DFT results

Within r2SCAN on HSE06 geometries, platinum at an interstitial site in 4H-silicon carbide (P6_3mc, No. 186) (4H polytype, charge +1, spin 1/2, about C1 symmetry, nucleus: Si with 4 C at 1.85 to 1.93 Å and 1 Pt at 2.53 Å, 1.87 Å from the atom with the most spin) (remark: the isotropic part lacks core polarization) is found to have a Fermi-contact hyperfine coupling a for silicon-29 of 13.9 MHz and a ²⁹Si dipolar hyperfine coupling T (A∥ = a_iso + 2T) of 0.89 MHz.
Within r2SCAN on HSE06 geometries, Au on Si's site next to In on Si's site in diamond cubic Si (Fd-3m) (charge +1, spin 1/2, about Cs symmetry, nucleus: Si with 3 Si at 2.33 to 2.37 Å and 1 Au at 2.43 Å, 4.15 Å from the atom with the most spin, mean of 2 alike) (remark: rough, as it's sensitive to the k-mesh; the isotropic part lacks core polarization) is found to have a Fermi-contact hyperfine coupling a for silicon-29 of -16.1 MHz and a ²⁹Si dipolar hyperfine coupling T (A∥ = a_iso + 2T) of -8.12 MHz.